Q: What does HSE06 ΔSCF on r2SCAN geometries give for a complex of an As vacancy and a Ga vacancy in gallium(III) arsenide (charge -2, atom: As with 3 Ga at 2.41 to 2.42 Å, 2.2 Å from the defect) (remark: such values missed their lab check; one k-point can split like atoms by about 0.3 eV)?
A: The core-level As 3d binding-energy shift (relative to the perfect crystal) is -1.21 eV.